Calculated properties

With ωB97M-V//r2SCAN+rVV10, we obtain for the reaction H2(g) + F* → H* + HF(g) (exchange with a surface group; the two bonds swap partners) at a surface Ge atom on (2×1) phase of F-covered Ge(001) (2.56 nm² slab cell) (remark: not checked against measurements) an activation barrier (from the adsorbed state) of 1.68 eV, a transition-state energy (relative to the separated reactants) of 1.55 eV, a reverse barrier (from the adsorbed products) of 2.10 eV and an overall barrier (largest rise from any state to a later one, desorption included) of 1.68 eV.

Calculations on an ordered monolayer of the phosphonic acid C12H24F3O3P (R-PO(OH)2 → RPO3H* + ½ H2, R = 12,12,12-trifluorododecyl) on unmodified silver (111) (grafting density 3.47 molecules/nm², 1 per simulation cell) with rev-vdW-DF2 (remark: this kind of calculation missed its lab check; such tilts were far too large) yield a tilt of the tails from the surface normal of 51 degrees.

Calculations on an O atom (bonded to 2 Ga and 1 Zn; 2.99 Å from the defect) at interstitial H (charge -1; as H on metal; nearest metals Zn at 1.6 Å, Zn at 1.7 Å, Ga at 2.7 Å, Zn at 3.0 Å and Ga at 3.5 Å) in amorphous Ga-Zn oxide (Ga:Zn = 1:2) with LAK on r2SCAN geometries (remark: such values missed their lab check; a learned potential made the glass; usually not the lowest form at this charge; includes a lasting rearrangement of the glass) yield a quadrupole coupling C_Q of ¹⁷O of 4.83 MHz.

Calculations on the reaction Ti(CH3)2Cp2* → Ti(CH2)(CH3)Cp2* + H* on Si-terminated C54-TiSi2(111) precovered with 5.5 I per nm² (simulation cell of 1.82 nm² in the surface plane) with RPBE//rev-vdW-DF2 (remark: the layer rearranges into a higher form than its reference, and a lower one may exist) yield an energy of the transition state relative to the gas-phase reactant of 2.77 eV and an energy of the transition state less that on the clean surface, both relative to the gas of 1.58 eV.

With RPBE on r2SCAN+rVV10 geometries, we obtain for one Y atom on free-standing monolayer 1T-PtSe2 with two Se vacancies, one in each face and as close as they can be (remark: the same calculation in r2SCAN+rVV10 missed its lab check) an energy relative to the free atom (at the transition state for passing through) of -5.38 eV and an energy relative to an adatom on the pristine sheet (at the transition state for passing through) of -1.84 eV.

With LAK on r2SCAN geometries, we obtain for an O atom (bonded to 2 In and 1 Zn at 2.06 to 2.17 Å) in amorphous In-Ga-Zn oxide (In:Ga:Zn = 2:1:3) (defect-free, quenched sample 7) (remark: such values missed their lab check; a learned potential made the glass) a quadrupole coupling C_Q of ¹⁷O of -1.99 MHz.

Calculations on a Ga atom (bonded to 5 O at 1.88 to 2.06 Å) in a-GaZnO (Ga:Zn = 5:1) (quenched structure 6, no defects) with LAK on r2SCAN geometries (remark: such values missed their lab check; a learned potential made the glass) yield a quadrupole coupling C_Q of ⁷¹Ga of -5.3 MHz.

Calculations on a Zn atom (with a share of the trapped electrons; neighbours O at 2.01 and 2.04 Å; H at 1.77 Å; nearest metal Ga at 2.41 Å; 1.25 Å from the defect) at an O vacancy with one H 2.3 Å away (charge -1; as H on metal; the missing O was bonded to 1 Ga and 3 Zn; the metals nearest to the vacant site are Zn at 1.3 Å, Ga at 1.5 Å, Zn at 2.0 Å, Zn at 2.4 Å and Zn at 3.5 Å) in a-GaZnO (Ga:Zn = 1:5) with r²SCAN (remark: a learned potential made the glass; metals trap two of the electrons, and in HSE06 such forms are almost never as stable as charge +1) yield a gain of s electrons in the atom's sphere (relative to the same atom without the defect) of 0.10.

Calculations on an O vacancy (charge +2; 0.5 Å into the amorphous SiO2 from the SiO2/HfO2 interface nearest the channel's upper face; nearest its centre are O at 1.5 Å, Si at 1.9 Å and O at 1.9 Å) in a stack of film of HfO2 on SiO2-covered Si(001) with PBEsol on HSE06 geometries (remark: atoms' shifts narrowly missed their lab check; one small model of the interface; includes a wider rearrangement of the stack; the defect has rebonded away from its first site) yield an initial-state O 1s binding-energy shift caused by the defect (one atom 1.5 Å from the defect's centre) of 0.70 eV, an initial-state Si 2p binding-energy shift caused by the defect (one atom 1.9 Å from the defect's centre) of 0.30 eV, an initial-state O 1s binding-energy shift caused by the defect (one atom 1.9 Å from the defect's centre) of 1.21 eV, an initial-state O 1s binding-energy shift caused by the defect (one atom 2.0 Å from the defect's centre) of 0.37 eV, an initial-state Hf 4f binding-energy shift caused by the defect (one atom 2.2 Å from the defect's centre) of 0.56 eV and an initial-state O 1s binding-energy shift caused by the defect (one atom 2.5 Å from the defect's centre) of 0.62 eV.

Calculations on an ordered monolayer of the thiol C11H25NS (R-SH → RS* + ½ H2, R = 11-aminoundecyl) on bare NiAl(110) with BEEF-vdW on rev-vdW-DF2 geometries (remark: this kind of calculation missed its lab check) yield a packing density with the lowest energy per molecule (out of 3.46 and 4.33) of 4.33 molecules/nm².

Calculations on a Se_O center in beta-Ga2O3 (charge +1, spin 1/2, on the O site with 3 Ga at a mean 1.91 Å, about C1 symmetry, nucleus: O with 3 Ga at 1.88 to 2.03 Å, 2.56 Å from the atom with the most spin) with r2SCAN on HSE06 geometries (remark: this charge is never the stable one) yield a quadrupole coupling eQVzz/h of ¹⁷O of 3.70 MHz and a net spin on the atom (in its Voronoi cell) of 0.221 electrons.

With HISS, we obtain for Be_Ga–V_Ga in GaN (total magnetic moment 3 μB for q = -1 and 2 μB for q = -2, metastable configuration at q = -2) (remark: the spin is unsure; from an extrapolated curve; such barriers missed their lab check, and real ones can be far lower) a classical capture barrier from the configuration-coordinate curves (electron capture at charge -1) of 0.46 eV and a classical capture barrier from the configuration-coordinate curves (hole capture at charge -2) of 0.93 eV.

Calculations on an O atom (neighbours Ga at 1.87 Å (which has 5 O), Zn at 1.90 Å (4 O), In at 2.05 Å (6 O)) in non-crystalline InGaZnO4 formed by cooling at 270 kelvin per picosecond (defect-free, quenched sample 5, rearranged to a lower-energy structure, broadened by 1 eV, energy axis aligned to the experimental ZnO peak) with r2SCAN with half a core hole (remark: such values missed their lab check; a learned potential made the glass) yield an onset of the O K-edge absorption (where the cross-section reaches 0.25 Mb) of 532.50 eV, a centroid of the O K-edge absorption (over 528 to 548 eV) of 538.99 eV, a peak energy of the O K-edge absorption (1st of 3 peaks) of 535.0 eV, a peak energy of the O K-edge absorption (2nd of 3 peaks) of 538.1 eV and a peak energy of the O K-edge absorption (3rd of 3 peaks) of 541.4 eV.

With RPBE//rev-vdW-DF2, we obtain for the reaction Rh(acac)(cod)* + O* → Rh(CH3C(O)CHC(CH2)O)(cod)* + OH* on Rh(211) precovered with 7.9 O per nm² (1.78 nm² cell, acac: acetylacetonate, cod: 1,5-cyclooctadiene) (remark: the barrier may be too high, as the path starts above the reactants' lowest state; the layer rearranges into a higher form than its reference, and a lower one may exist; the clean surface was searched harder than the layer; it binds differently on the clean surface; the clean surface's cell may differ in width) an energy of the transition state less that on the clean surface, both relative to the gas of 2.82 eV.

With r2SCAN+rVV10, we obtain for a free-standing (-111) film of 6 cation layers cut from monoclinic (P21/c) Hf0.5Zr0.5O2 (Hf and Zr in alternate planes, bare, doped with 1 Be for Hf and 1 O vacancy per 44 Å² cell, dopants in the middle layers) (remark: not checked against measurements) a mean effective coordination number of Be of 3.0, a mean bond length of Be of 1.562 Å, a mean Bader charge of Be of 1.73 e, a shortest distance from Be to O vacancy of 2.67 Å and a mean change in the bond vectors far from the dopants of 0.02 Å.

Calculations on the band of the O-H stretch of hydrogen-bonded OH bonded to Hf and Si (one mode per cell) at the reacting site before the step O-HfI3* + H2S → O-HfI2(SH)* + HI (earlier: HfI4 binds at O-H and loses I as HI) on α-cristobalite SiO2(101) with 4.9 single silanols per nm² (1.6 nm² cell) with PBEsol yield a mean length of the stretching bonds of 1.002 Å.

With transition-state theory on r2SCAN+rVV10, we obtain for one H2O molecule on free-standing monolayer h-BN with a four-atom hole (one N and its three neighbours) whose 6 rim atoms each carry one H (remark: not checked against measurements; rough, by a factor of ten or more; no tunnelling) a log10 of the rate of crossing the barrier through the sheet in s⁻¹ (per opening, from the gas at 1 bar, 25 °C) of -4.2, a log10 of the prefactor for crossing the barrier through the sheet in s⁻¹ (per opening, from the gas at 1 bar, 25 °C) of 3.0, a log10 of the rate of crossing the barrier through the sheet in s⁻¹ (per opening, from the gas at 1 bar, 400 °C) of 0.7 and a log10 of the prefactor for crossing the barrier through the sheet in s⁻¹ (per opening, from the gas at 1 bar, 400 °C) of 3.9.

Calculations on H2O* dissociation to OH* + H* on I/Mo(110) with 6.2 I atoms/nm² (simulation cell of 1.12 nm² in the surface plane) with RPBE//rev-vdW-DF2 yield an activation barrier from the adsorbed reactant of 0.75 eV, a reverse activation barrier from the separately adsorbed products of 1.65 eV and an energy of the transition state less that on the clean surface, both relative to the gas of 0.57 eV.

With DD-r2SCAN, we obtain for N_O–Sr_Hf in baddeleyite-type HfO2 (global-minimum configuration found for each charge state) (remark: the supercell may bias an open shell's anisotropy; not checked against measurements) a slope of the formation energy with tensile biaxial strain in the (001) plane (charge +2, Fermi level at the valence band top) of -204 meV/% and a slope of the formation energy with tensile strain under uniaxial stress along [100] (charge +2, Fermi level at the valence band top) of -26 meV/%.

Calculations on an Au_Zr center in monoclinic ZrO2 in P2_1/c (charge -2, spin 1/2, about C1 symmetry, nucleus: O with 4 Zr at 2.11 to 2.28 Å, 4.49 Å from the atom with the most spin) with PBEsol on HSE06 geometries yield an isotropic ¹⁷O hyperfine coupling a of -4.86 MHz, an axial ¹⁷O hyperfine coupling b (A∥ = a + 2b) of -2.00 MHz, a quadrupole coupling eQVzz/h of ¹⁷O of -0.73 MHz and a net spin on the atom (in its Voronoi cell) of 0.013 electrons.

With DD-PBE0 on HSE06 geometries, we obtain for Y_La–V_O in A-type La2O3 (charge +1, spin 1/2, on the O site with 6 La at a mean 2.73 Å, about Cs symmetry, nucleus: La with 7 O at 2.35 to 2.74 Å, 7.33 Å from the atom with the most spin) (remark: the isotropic part lacks core polarization) an isotropic ¹³⁹La hyperfine coupling a of 11.6 MHz and an axial ¹³⁹La hyperfine coupling b (A∥ = a + 2b) of 0.20 MHz.

With PBEsol ΔSCF on r2SCAN geometries, we obtain for Hf_Al–V_O in rhombohedral LaAlO3 in R-3c (charge +1, atom: Al with 5 O at 1.90 to 1.91 Å, 1.9 Å from the defect) (remark: such values missed their lab check, which had only other elements) a core-level Al 2p binding-energy shift (relative to the perfect crystal) of -0.21 eV.

Calculations on the breaking of the Ti-O bond in a cluster model of TiO2, Ti(OH)3-OTi(OH)3, on reaction with Cl⁻ in the aqueous phase (3 additional explicit waters, etchant concentration 1 mol/L, via initial coordination of the entering group to the metal) with PBE0-D3(BJ)/SMD//B3LYP-D4 (remark: this method missed its lab check; the change with temperature is unreliable; the metal has fewer neighbors than in many solids, so may react far more easily than its film; the metal may hold too few waters; ωB97M-V's barriers on metals are below measured ones; forms with a further bridge, which can be much lower, were left out) yield a log10 of the Eyring rate per bond in s⁻¹ (80 °C, 1 mol/L of etchant) of 1.7.

With r²SCAN, we obtain for V_Si–H_i in 4H-SiC (hexagonal Si site, spin moment 1 μB in charge state 0 and 2 μB in charge state -1) (remark: may be a broken-symmetry spin state; the spin is unsure) a mass-weighted displacement ΔQ between the charge states (0/-1) of 0.66 amu^½ Å and a largest displacement of an atom between the charge states (0/-1) of 0.06 Å.

Calculations on SiH3 adsorbed on Si-terminated tetragonal MoSi2(112) precovered with 9.7 F per nm² (1.24 nm² cell) with r2SCAN+rVV10//rev-vdW-DF2 (remark: the same calculation in rev-vdW-DF2 missed its lab check on clean surfaces; the surface itself rearranges; may include a further rebuilding of the surface) yield a formation energy (against SiH4(g) and H2(g)) of -0.19 eV and a change in adsorption energy from the clean surface (positive if weaker) of 0.66 eV.

Calculations on a Hf atom (bonded to 1 H at 1.87 Å and 6 O at 2.03 to 2.51 Å; bonded to the added H; 2.7 Å into the amorphous HfO2 from the interface) at interstitial H (charge -1; 1.2 Å into the amorphous HfO2 from the interface) in a stack of HfO2 (amorphous) on WSe2 (monolayer) with PBEsol ΔSCF on HSE06+D3(BJ) geometries (remark: atoms' shifts narrowly missed their lab check; one small model of the interface; the frozen core made Hf's shifts 21% too large in test molecules) yield a core-level Hf 4f binding-energy shift (relative to the mean line inside the amorphous HfO2 without the defect) of -0.82 eV, an initial-state part of the Hf 4f shift (relative to the mean line inside the amorphous HfO2 without the defect) of -0.73 eV and a final-state (screening) part of the Hf 4f shift (relative to the mean line inside the amorphous HfO2 without the defect) of -0.09 eV.

With HSE06, we obtain for Y on Al's site next to a vacancy of N in wurtzite AlN in P63mc (charge +2, spin 1/2, about Cs symmetry, nucleus: Al with 3 N at 1.82 to 1.85 Å, with the most spin, mean of 2 alike) (remark: the isotropic part lacks core polarization) a principal ²⁷Al hyperfine value (smallest in size) of 49.0 MHz, a principal ²⁷Al hyperfine value (middle in size) of 49.4 MHz and a principal ²⁷Al hyperfine value (largest in size) of 92.6 MHz.

With rev-vdW-DF2, we obtain for solid Co(C9H18N)4 (C9H18N has SMILES CC(C)(C)C(=[N-])C(C)(C)C) (molecular solid, P-1, 2 f.u. per primitive cell) a mean Co-N bond length of 1.784 Å, a shortest intermolecular H-H contact of 2.12 Å, a shortest intermolecular C-C contact of 3.46 Å and a shortest intermolecular C-H contact of 2.92 Å.

With G0W0@ωB97X-D3(BJ)//ωB97X-D3(BJ), we obtain for gaseous WO(NMe2)2 (name: bis(dimethylamido)oxotungsten) (remark: not checked against measurements) a binding energy of occupied level 1 (counted from the highest, with levels of like energy grouped) of 6.3 eV, a binding energy of occupied level 2 (counted from the highest, with levels of like energy grouped) of 9.0 eV, a binding energy of occupied level 3 (counted from the highest, with levels of like energy grouped) of 9.8 eV, a binding energy of occupied level 4 (counted from the highest, with levels of like energy grouped) of 10.7 eV, a binding energy of occupied level 5 (counted from the highest, with levels of like energy grouped) of 11.7 eV and a binding energy of occupied level 6 (counted from the highest, with levels of like energy grouped) of 12.1 eV.

Calculations on Mn at the coincidence-site interface formed by Ir(111) and wurtzite-type AlN(000-1) with N termination (one impurity atom per 0.77 nm², near-coincidence match of 4:3 surface cells, in-plane rotation 30°, misfit accommodated by straining AlN 1% and 1%) with RPBE (remark: not checked against measurements; an idealized interface, with no sites tried inside the AlN) yield a segregation energy from a substitutional site in bulk Ir (negative if bound) (most stable site) of -0.37 eV.

With r²SCAN, we obtain for Si_Ge–V_O in rutile GeO2 (charge 0, C2v symmetry, local vibrational mode: the 2nd highest of 2, in a phonon gap) (remark: its lab check passed, but had no case like this; may lie within the host's longitudinal optical band) a harmonic wavenumber of 484 cm-1.

With RPBE, we obtain for a near-interface N dangling bond back-bonded to two Si for Si3N4 on Si(001) (3.0 Å into the amorphous Si3N4 from interface 1, total charge 0, reaction: N-H → bare N + H on a nearby anion) (remark: one path at one site in one model; not checked against measurements) a forward barrier of 1.85 eV, a reverse barrier of 1.03 eV and a reaction energy (final less initial state) of 0.82 eV.